First-principles data

Compound	Space group	measured	Functional	Result
CaPbSe<sub>2</sub>	P4/mmm	-	r2SCAN+rVV10	shear modulus 31 GPa; Young's modulus 79 GPa
YMn₄Si₂	Cmmm, No. 65	-	r²SCAN	V/N 15.6 Å^3/atom
Mn<sub>2</sub>CoSn (100) surface	Imm2	-	r²SCAN	surface energy 1.30 J m⁻²
BaAuO<sub>2</sub>	C2/m	-	r²SCAN	V/N 18.1 Å^3/atom
ScHfSb	P4/nmm	-	r²SCAN	density 8.37 g/cc; energy relative to competing phases 18 meV/atom; cohesive energy E<sub>c</sub> 5.07 eV/atom; total density of states (TDOS) at E<sub>F</sub> 0.82 per eV per atom
PbZnO<sub>3</sub>	R-3	-	r2SCAN+rVV10	density 8.77 g/cc; energy relative to competing phases 29 meV/atom; cohesive energy E<sub>c</sub> 3.92 eV/atom
moissanite-6H (SiC)	-	electron mass 0.69 m_e (6H)	HSE06 with spin-orbit coupling where it matters, over all directions	effective mass of electrons 0.49 m_0
CuHg<sub>2</sub>BSe<sub>4</sub>	I-4	-	HSE	theoretical energy band gap 0.72 eV